[optB86b-vdW] an antiparallel bilayer of MoGe2N4 in AbBcBbA CbBaBbC stacking, sites lettered from the bottom, anions in capitals (remark: not checked against measurements): ΔE relative to AbBcBbA BaAcAaB stacking = 39.75 meV per unit cell, interlayer spacing d (between the facing atomic planes) = 2.983 Å, wavenumber of the rigid-layer shear mode = 10.0 cm^-1, rigid-layer compressional mode frequency = 25.4 cm^-1
[HSE06-D3(BJ) on r2SCAN+rVV10 geometries] bilayer of WSiGeN4 (N-Ge-N-W-N-Si-N from the bottom) on MoSi2N4 midway between AbBcBbA BaAcAaB and AbBcBbA CbBaBbC stacking, atomic planes listed from the bottom, A/B/C for anions, layers strained to share one in-plane unit cell (remark: not checked against measurements; sensitive to the layer spacing, which this method didn't relax): ΔE relative to AbBcBbA BaAcAaB stacking = 46.89 meV per unit cell
[HSE06-D3(BJ) on r2SCAN+rVV10 geometries] bilayer of WSiGeN4 (N-Si-N-W-N-Ge-N from the bottom) in AbBcBbA AcCbCcA stacking, stacking listed bottom to top, anions in uppercase (remark: not checked against measurements; sensitive to the layer spacing, which this method didn't relax): ΔE relative to AbBcBbA BaAcAaB stacking = 126.80 meV per unit cell
[rev-vdW-DF2] bilayer of MoSiGeN4 (N-Ge-N-Mo-N-Si-N from the bottom) on MoSi2N4 in AbBcBbA AcCbCcA stacking, atomic planes listed from the bottom, A/B/C for anions, layers strained to share one in-plane unit cell (remark: not checked against measurements): ΔE relative to AbBcBbA BaAcAaB stacking = 71.47 meV per unit cell, interlayer spacing d (between the facing atomic planes) = 3.422 Å, electrostatic potential step Δφ across the slab (vacuum above minus below) = 560.9 mV